Computed values

2H-WSe2 (P63/mmc), Cl on Se's site, 2H polytype, at the measured lattice, charge +1, atom: Se with 3 W at 2.53 Å and 1 Cl at 3.24 Å, 3.2 Å from the defect | r²SCAN ΔSCF (remark: such values missed their lab check, which had only other elements) | Se 3d core-level shift relative to the perfect crystal: 0.46 eV | initial-state Se 3d binding-energy shift with respect to the pristine crystal: 0.46 eV | screening contribution to the Se 3d binding-energy shift with respect to the pristine crystal: 0.00 eV
diamond cubic Si (Fd-3m), Se on Si's site next to interstitial F, charge +1, atom: Se with 6 Si at 2.40 to 3.04 Å and 1 F at 2.49 Å, part of the defect | PBEsol ΔSCF on r²SCAN geometries (remark: such values missed their lab check, which had only other elements; one k-point can split like atoms by about 0.3 eV; less sure, as charge may have moved towards the hole) | Se 3d core-level shift with respect to Se_Si in the 0 charge state: 0.09 eV
HfO$_{2}$ (amorphous) on WSe$_{2}$ (monolayer), Se atom (bonded to 3 W at 2.51 to 2.53 Å and 1 Hf at 3.33 Å; 1.6 Å into the monolayer WSe2 from the interface) in a stack | PBEsol ΔSCF on HSE06+D3(BJ) geometries (remark: atoms' shifts narrowly missed their lab check; one small model of the interface) | core-level Se 3d binding-energy shift (relative to the mean line inside the monolayer WSe2): 0.21 eV | initial-state part of the Se 3d shift (relative to the mean line inside the monolayer WSe2): 0.22 eV | final-state (screening) part of the Se 3d shift (relative to the mean line inside the monolayer WSe2): -0.01 eV
zincblende SiGe, Se$_\text{Si}$ center, an ordered alloy, charge +2, atom: Se with 4 Ge at 2.58 to 2.59 Å, part of the defect | r²SCAN ΔSCF (remark: such values missed their lab check, which had only other elements; one k-point can split like atoms by about 0.3 eV; less sure, as charge may have moved towards the hole) | Se 3d core-level shift with respect to Se_Si in the 0 charge state: 1.24 eV | final-state component of the Se 3d CLS (vs. Se_Si with q = 0): 0.02 eV
InGaZnO4 (P2/m), Se on O's site, Ga and Zn ordered in rows, charge +4, on the O site with 1 Ga at 1.94 Å and 3 In at 2.21 to 2.23 Å, atom: Se with 2 O at 1.78 to 1.85 Å, 3 In at 2.52 to 3.09 Å, 1 Ga at 2.77 Å and 1 Zn at 2.83 Å, part of the defect | PBEsol ΔSCF on r²SCAN geometries (remark: such values missed their lab check, which had only other elements) | Se 3d core-level shift with respect to Se_O in the 0 charge state: 4.27 eV